At the GGA-PBEsol level, the tetragonal polymorph of Hf0.5Zr0.5O2 (P42/nmc) with 3.12% of its cation sites taken by Gd and 3.12% by Ta (cell and ions relaxed to zero stress, single Hf15Zr15GdTaO64 SQS cell) (remark: not checked against measurements) shows a shortest edge of the pseudocubic cell of 5.063 Å, a middle edge of the pseudocubic cell of 5.067 Å and a longest edge of the pseudocubic cell of 5.183 Å.

According to HSE06, the point defect Ti_i in 4H-silicon carbide (4H polytype, charge +1, spin 3/2, about C3v symmetry, nucleus: C with 4 Si at 1.88 to 1.89 Å, 5.0 Å from the atom with the most spin, mean of 3 alike) has a principal ¹³C hyperfine value (smallest in size) of 4.25 MHz, a principal ¹³C hyperfine value (middle in size) of 4.28 MHz, a principal ¹³C hyperfine value (largest in size) of 5.10 MHz and a core-polarization part of the isotropic ¹³C hyperfine coupling of -0.08 MHz.

At the LAK on r2SCAN geometries level, a Ga atom (bonded to 5 O; to 4 O without the defect; 2.83 Å from the defect) at interstitial H (charge -1; as a hydroxyl; nearest metals Zn at 2.4 Å, Zn at 2.5 Å, Zn at 2.6 Å, Zn at 2.8 Å and Ga at 2.8 Å) in amorphous gallium zinc oxide with an atomic Ga:Zn ratio of 2:1 (remark: such values missed their lab check; a learned potential made the glass; metals trap two of the electrons, and in HSE06 such forms are almost never as stable as charge +1; includes a lasting rearrangement of the glass) shows a quadrupole coupling C_Q of ⁷¹Ga of -14.9 MHz.

At the r²SCAN level, Y on Hf's site next to interstitial H in HfZrO4 (space group Pc) (polar orthorhombic phase, Hf and Zr in alternate (001) planes, charge 0, C1 symmetry, local vibrational mode: the 2nd highest of 2, a bend or wag of H across its bond to O) shows an isotope shift of the harmonic wavenumber (¹⁸O in place of ¹⁶O at an O 0.97 Å from the defect's H) of -2.1 cm-1.

At the ωB97M-V//PBE0-D3(BJ) level, the gas-phase reaction GeH3(vinyl) → GeH4 + C2H2 (remark: not checked against measurements) shows a reaction enthalpy at 298 K of 158.2 kJ/mol, a Gibbs energy of reaction at 298 K and 1 bar of 123 kJ/mol, a Gibbs energy of reaction at 500 K and 1 bar of 99 kJ/mol and a Gibbs energy of reaction at 700 K and 1 bar of 74 kJ/mol.

At the B2GP-PLYP-D3(BJ)//ωB97X-D3(BJ) level, the gas-phase dissociative electron attachment e⁻ + YH(OMe)2 → YH(OMe) + OCH3⁻ (remark: not checked against measurements) shows a thermochemical threshold energy at 0 K of 3.46 eV.

At the GGA-PBEsol level, (Zn, Zr)-codoped AlN in the rocksalt structure (16.7% and 16.7% of cation sites, respectively) (cell and ions relaxed to zero stress, single Al32Zn8Zr8N48 SQS cell) (remark: the same calculation in r2SCAN+rVV10 missed its lab check) shows an energy relative to the wurtzite phase of 188.3 meV per formula unit.

At the rev-vdW-DF2 level, HCO adsorbate on IrSi(011) with Si termination, indexed with axes b < a < c (remark: this method missed its lab check) shows a formation energy (against CH4(g), H2O(g) and H2(g)) of 0.98 eV.